- amorphous SiO2 with 4.1 OH per 100 Å² of surface, reaction O-H* + HfCp(NMe2)3 → O-Hf(C5H5)(NMe2)2* + HNMe2 (HfCp(NMe2)3 = (cyclopentadienyl)tris(dimethylamido)hafnium) at a full inhibitor layer of methanesulfonic acid (bound by MeSO3H + OH* → CH3SO3* + H2O; 3.4 per nm²), at a gas pressure of 10 Pa, in a 1.45 nm² simulation cell: transition-state theory on HSE06-D3(BJ)//r2SCAN+rVV10 (remark: not checked against measurements; a spectator ligand has slipped on or left its metal; from a constrained structure, not a true saddle; one patch of a glass that a learned potential made; the slab has a lower form; with estimated vibrations) log10 of the net rate per site in s⁻¹, ignoring competing reactions (150 °C) -26.1, log10 of the net rate per site in s⁻¹, ignoring competing reactions (250 °C) -22.1, log10 of the net rate per site in s⁻¹, ignoring competing reactions (350 °C) -19.4
- a-Si3N4 with 4.3 NH2/nm² and 4.3 NH/nm², reaction [C2H3O2]* + WF6 → F* + [C2H3O2]WF5 at a full inhibitor layer of acetic acid (bound by AcOH + NH2* → C2H3O2* + NH3; 4.3 per nm²), less one molecule per cell,, at a gas pressure of 10 Pa, in a 1.16 nm² simulation cell: transition-state theory on optB88-vdW//r2SCAN+rVV10 (remark: not checked against measurements; a higher saddle may lie on the way; an unconfirmed saddle; its edge-sharing tetrahedra may be unusually reactive; one patch of a glass that a learned potential made; the by-product is still bonded; the slab has a lower form; with estimated vibrations) log10 of the net rate per site in s⁻¹, ignoring competing reactions (250 °C) -8.9, log10 of the net rate per site in s⁻¹, ignoring competing reactions (400 °C) -7.0, log10 of the net rate per site in s⁻¹, ignoring competing reactions (550 °C) -5.7
- bare Ru(0001), reaction RuO4 → RuO4* (between the inhibitors) at a full inhibitor layer of CF3COOH (bound by CF3COOH → C2O2F3* + ½ H2; 6.3 per nm²), less one molecule per cell,, 1.57 nm² cell, gas at 10 Pa: transition-state theory on rev-vdW-DF2//r2SCAN+rVV10 (remark: not checked against measurements; from a constrained structure, not a true saddle; the inhibitors move aside, over an unknown barrier; the top may be a constrained point on the way into the layer; with estimated vibrations) log10 of the net rate per site in s⁻¹, ignoring competing reactions (150 °C) -11.4, log10 of the net rate per site in s⁻¹, ignoring competing reactions (250 °C) -9.1, log10 of the net rate per site in s⁻¹, ignoring competing reactions (350 °C) -7.5
- amorphous HfO2 with 6.7 OH per 100 Å² of surface, reaction O-H* + HfCp2Me2 → O-Hf(C5H5)Me2* + CpH (HfCp2Me2 = bis(cyclopentadienyl)dimethylhafnium) at a full inhibitor layer of butanethiol (bound by BuSH + OH* → C4H9S* + H2O; 3.3 per nm²), at a gas pressure of 10 Pa, in a 1.19 nm² simulation cell: transition-state theory on HSE06-D3(BJ)//r2SCAN+rVV10 (remark: not checked against measurements; a surface atom is drawn up, over an unknown barrier; an unconfirmed saddle; one patch of a glass that a learned potential made; the separated products may be too high; with estimated vibrations) log10 of the net rate per site in s⁻¹, ignoring competing reactions (150 °C) -28.3, log10 of the net rate per site in s⁻¹, ignoring competing reactions (250 °C) -23.4, log10 of the net rate per site in s⁻¹, ignoring competing reactions (350 °C) -20.1